* substitutionally Se-doped InAlP2 (P-4m2, 6.25% of P sites, 1.4×10²¹ cm⁻³), ordered alloy, periodic array of neutral dopants, at the undoped r2SCAN lattice, no spin-orbit coupling: HSE06 on r2SCAN geometries (remark: this method missed its lab check) calculated change in the band gap (undoped host with as many electrons in jellium) -0.070 eV
* Zn2SnO4 (P4122) with W on 6.25% of the Sn sites (7.7×10²⁰ cm⁻³), periodic array of neutral dopants, at the undoped r2SCAN lattice, no spin-orbit coupling: LAK on r2SCAN geometries (remark: not checked against measurements; dopant states pin the Fermi level, so the carrier count is an estimate) calculated mean energy of the majority-spin W d level in the gap (above the valence band edge) 2.09 eV, calculated bottom of the majority-spin W d level in the gap (above the valence band edge) 2.07 eV, calculated top of the majority-spin W d level in the gap (above the valence band edge) 2.10 eV, filling of the majority-spin W d level in the gap 100 %, share on W of the majority-spin W d level in the gap 68 %
* HfO2 in Pca21, F on O's site next to La on Hf's site, charge +1, spin 1/2, on the O site with 3 Hf at a mean 2.10 Å, about C1 symmetry, nucleus: F with 2 Hf at 2.11 to 2.18 Å and 1 La at 2.46 Å, part of the defect, 3.41 Å from the atom with the most spin: DD-PBE0 on HSE06 geometries (remark: a lower, rearranged state exists; the electron may be partly the host's own) isotropic ¹⁹F hyperfine coupling a 0.39 MHz, axial ¹⁹F hyperfine coupling b (A∥ = a + 2b) 1.32 MHz, net spin on the atom (in its Voronoi cell) 0.000 electrons
* α-Al2O3 in No. 167, V_O–N_O complex, charge +3, C2 symmetry: HSE06 at r2SCAN's lattice bond length N-O (at the defect) 1.519 Å
* decomposition of adsorbed Ta(NH)I4 to adsorbed Ta(NH)I3 and adsorbed I on the nitrogen-terminated (10-11) face of ε-TaN: r2SCAN+rVV10//rev-vdW-DF2 (remark: this method puts whole depositions too far uphill; a pose with a barely broken bond is lower) reaction energy (each species adsorbed separately) -0.31 eV
* gaseous SbOF, name: fluorooxoantimony: binary-encounter-Bethe (BEB) theory on G0W0 levels//ωB97X-D3(BJ) (remark: not checked against measurements) total electron-impact ionization cross section at 100 eV 6.77 Å², total electron-impact ionization cross section at 200 eV 5.66 Å², total electron-impact ionization cross section at 500 eV 3.48 Å², total electron-impact ionization cross section at 1000 eV 2.15 Å²
* extra O atom at an interstitial site near the amorphous Al2O3/amorphous In3GaZn2O8 interface, 2.9 Å into the amorphous Al2O3 from interface 2, bonded to 2 Al + 1 In at charge +2, bonded to 2 Al + 1 Zn at charge -2: HSE06 (remark: one site in one model; its depth differs with its charge) net spin moment (charge state -1) 1 μB, length of the O atom's shortest bond, to Al (charge state -1) 1.805 Å, intrinsic atomic orbital (IAO) charge of the O atom (charge state -1) -0.79 e, largest Hirshfeld spin of one atom, on O (charge state -1) 0.66 μB
* an O vacancy near the interface of HfO2 on GaN(0001), 1.5 Å into the amorphous HfO2 from interface 2, the N face, (000-1), of GaN against HfO2, at a site bonded to 3 Hf: HSE06 (remark: one site in one model; the defect moves or rebonds away from this site) net spin moment (charge state +2) 0.00 μB, shortest distance across the vacancy, Hf-Hf (charge state +2) 2.95 Å
* bare CoSi2(111), ending in a Si-Co-Si trilayer, surface Co atom (bonded to 7 Si, and to I of the adsorbate; 0.5 Å below the adsorbate-free surface's top heavy atom; one of 2 alike) beside intact adsorbed HfI4, coverage 0.91 per nm²: PBEsol ΔSCF on r2SCAN+rVV10 geometries (remark: its lab check passed, but had no case like this; its calibration, in a metal, may not carry over; at best metastable, as a reacted form is lower) core-level Co 2p3/2 binding energy (from the Fermi level, calibrated to one measured line) 778.36 eV
* antiferrodistortive O3SrTi, Mo_Ti, charge 0, spin 1, about C4h symmetry, nucleus: O with 1 Mo at 1.96 Å, 1 Ti at 1.97 Å and 2 Sr at 2.70 to 2.71 Å, 1.96 Å from the atom with the most spin, mean of 4 alike: r2SCAN on HSE06 geometries (remark: some of the distortion may be the host's own) quadrupole coupling eQVzz/h of ¹⁷O -1.05 MHz, net spin on the atom (in its Voronoi cell) 0.035 electrons
* thermal ALD of Mo on Mo(110) from Mo(CO)6, then CH3CH(CH3)OH, doses: 10 Pa for 2 s then 100 Pa for 10 s, with 5 s purges: a mean-field microkinetic model on r2SCAN+rVV10//rev-vdW-DF2 (worse than guessing on published processes) (remark: this model missed its lab check; the model has no sink for the precursor's carbon, so any that stays limits growth; saturation is unsure, as dense layers rebuild the surface; unlimited, CVD-like growth from an endless supply of gas, with solid C favoured; not yet steady) net Mo growth per cycle (300 °C) 210 atoms/nm²
* TiB2 (titanium boride) in No. 191, Mg impurity, rich limits set by the pure elements or spontaneous vacancies, ignoring other compounds: r2SCAN (remark: not checked against measurements; may not be converged with the cell's size; this route is in doubt) equilibrium activation energy of diffusion as an interstitial, from its most stable site (Ti-rich) 9.46 eV, equilibrium activation energy of diffusion as an interstitial, from its most stable site (B-rich) 12.82 eV
* amorphous phase of In-Ga-Zn-O with 2:3:1 cation stoichiometry, Ga atom (bonded to 4 O; 4.00 Å from the defect) at an O vacancy holding one H (charge +1; as H on metal; the missing O was bonded to 2 In and 2 Ga; nearest metals Ga at 1.9 Å, Ga at 2.2 Å, In at 2.4 Å, In at 2.4 Å and Zn at 3.5 Å): LAK on r2SCAN geometries (remark: such values missed their lab check; a learned potential made the glass) quadrupole coupling C_Q of ⁷¹Ga 17.0 MHz
* a-Ga2O3, nearest metal to an H on metal at an O vacancy holding two H (charge 0): HSE06 ΔSCF on r2SCAN geometries (remark: not checked against measurements; a learned potential made the glass) core-level Ga 2p binding-energy shift (relative to its element's mean in the defect-free film, mean over 16 sites where that is Ga) -0.08 eV, core-level Ga 2p binding-energy shift (relative to its element's mean in the defect-free film, lowest of 16 sites where that is Ga) -0.85 eV, core-level Ga 2p binding-energy shift (relative to its element's mean in the defect-free film, highest of 16 sites where that is Ga) 0.61 eV, scatter (1σ) of the core-level Ga 2p binding-energy shift (over 16 sites where that is Ga) 0.39 eV, core-level Ga 2p binding-energy shift (relative to its element's mean in the defect-free film, mean over the 7 sites where it's bonded to 3 O and 1 H) -0.14 eV, core-level Ga 2p binding-energy shift (relative to its element's mean in the defect-free film, mean over the 7 sites where it's bonded to 4 O and 1 H) -0.03 eV
* monoclinic ZrO2 in P21/c, Mo on Zr's site, charge 0, spin 1, about C1 symmetry, nucleus: O with 1 Mo at 2.05 Å and 2 Zr at 2.06 to 2.13 Å, 2.05 Å from the atom with the most spin: HSE06 isotropic ¹⁷O hyperfine coupling a 1.68 MHz, axial ¹⁷O hyperfine coupling b (A∥ = a + 2b) -3.00 MHz, quadrupole coupling eQVzz/h of ¹⁷O -3.01 MHz, field-gradient asymmetry η 0.20, net spin on the atom (in its Voronoi cell) 0.072 electrons, net p spin on the atom (in its PAW sphere) 0.028 electrons
* insertion reaction Si(CH3)4 + SiF2 → CH3Si(CH3)2SiF2CH3 in the gas phase: transition-state theory with Eckart tunneling on r2SCAN-D4//ωB97X-D3(BJ) (remark: the same calculation in ωB97M-V missed its lab check on rates; may be far slower at low pressure) log10 of the rate constant in cm³ molecule⁻¹ s⁻¹ (100 °C, high-pressure limit) -30.0, log10 of the rate constant in cm³ molecule⁻¹ s⁻¹ (200 °C, high-pressure limit) -26.8, log10 of the rate constant in cm³ molecule⁻¹ s⁻¹ (300 °C, high-pressure limit) -24.6, log10 of the rate constant in cm³ molecule⁻¹ s⁻¹ (400 °C, high-pressure limit) -23.1
* neutral Si–N hydrolysis of Si(NH2)2(OH)-NHSiH3 (Si3N4 cluster model) in water, 6 further explicit waters, in pure water, associative path: r2SCAN-D4/SMD//B3LYP-D4 (remark: this method missed its lab check; the change with temperature is unreliable; ωB97M-V's Si-N barriers are far below those from measured etch rates) log10 of the Eyring rate per bond in s⁻¹ (80 °C, in pure water) 5.9, log10 of the Eyring rate per bond in s⁻¹ (160 °C, in pure water) 5.4
* cyclo[CH(SiI3)CHCHCHCH] adsorbed on Si/Ti-terminated Ti5Si3(0001): rev-vdW-DF2 (remark: this method missed its lab check; the program warned about an electronic state; some starts fell apart, so it may be short-lived) adsorption energy (negative if bound) -2.50 eV, formation energy (against HI(g), SiH4(g), CH4(g) and H2(g)) 1.31 eV
* reaction Cu(hfac)(vtms)* → Cu(vtms)* + hfac* on Al/Cu-terminated θ-CuAl2(101), hfac: hexafluoroacetylacetonate, vtms: vinyltrimethylsilane, SiC5H12: harmonic transition-state theory on rev-vdW-DF2 (remark: this method missed its lab check on barriers; the surface itself rearranges) log10 of the backward rate constant in s⁻¹ (300 °C, per site at unit coverages) 5.0
* NiF2(110) surface, reaction Ni(TMEDA)* + 2 F* → Ni vacancy + NiF2(TMEDA)(g) (TMEDA = tetramethylethylenediamine) at a top Ni atom (originally bonded to 5 F), 1.20 nm² cell: rev-vdW-DF2//r2SCAN+rVV10 (remark: not checked against measurements; another spin state is close in energy) desorption energy of the etch product 5.05 eV
* bare GaN(10-10), C atom (bonded to H, N and C; one of 2 alike) of intact adsorbed pyridine, coverage 1.01 per nm²: r2SCAN ΔSCF on r2SCAN+rVV10 geometries (remark: not checked against measurements) initial-state part of the C 1s shift (relative to C bonded to H, N and C in gaseous pyridine) 1.57 eV
* O vacancy with 2 H atoms added near the interface between amorphous HfO2 and monolayer WS2, 1.1 Å into the amorphous HfO2 from interface 1: r2SCAN+rVV10 (remark: one site in one model; shallow levels aren't counted; the passivant doesn't stay bonded at the defect; the defect moves or rebonds away from this site) stable charge with the Fermi level at the VBM of monolayer WS2 4 e, stable charge with the Fermi level at the CBM of monolayer WS2 2 e
* amorphous oxide of Ga and Zn in the atomic ratio 2:1, Ga atom (bonded to 4 O; 3.35 Å from the defect) at interstitial H (charge +1; as a hydroxyl; nearest metals Ga at 2.5 Å, Ga at 2.6 Å, Ga at 2.7 Å, Zn at 2.9 Å and Ga at 2.9 Å): r2SCAN (remark: not checked against measurements; a learned potential made the glass; includes a lasting rearrangement of the glass; without the cell's charged background, about 0.2 eV higher per unit of positive charge; with the core hole its sign may differ) initial-state Ga 1s binding-energy shift (relative to its element's mean in the defect-free film) 0.11 eV, initial-state Ga 1s binding-energy shift (relative to the same atom without the defect) 0.16 eV
* N diffusion along the coincidence interface of Rh(111) with N-terminated wurtzite AlN(000-1), matched at 4:3 surface cells, rotated by 30°, AlN strained by -0.1% and -0.1%: PBEsol (remark: the same calculation in r2SCAN missed its lab check; an idealized interface) activation energy including any defect formation (along [-101]) 1.15 eV, activation energy including any defect formation (along [1-21]) 1.15 eV, activation energy in the easiest direction minus the bulk's -0.24 eV, activation energy in the easiest direction minus the bulk's, plus the segregation energy -0.54 eV